Computed values

r2SCAN meta-GGA predicts that PbCl2-type thorium(IV) sulfide has a Th-projected mean phonon frequency of 93 cm-1 and a S-projected mean phonon frequency of 232 cm-1. r2SCAN+U gives MgMnO3 [R-3] a net magnetic moment μ of 0.60 μB per atom. r2SCAN meta-GGA predicts that Zr4GaC2 [Cmcm] (remark: without LO-TO splitting) has a top zone-centre optical mode of 558 cm-1. r2SCAN and r2SCAN+rVV10 predicts that Ruddlesden–Popper Cs2SnI2Cl2 [I4/mmm] (remark: has imaginary modes) has an optical dielectric constant of 4.07, a refractive index of 2.02, a Δn of 0.043, a R (below E_g) of 0.114, an electronic polarizability of 35.0 Å³ per formula unit and a largest ω_LO among the polar modes of 188 cm-1.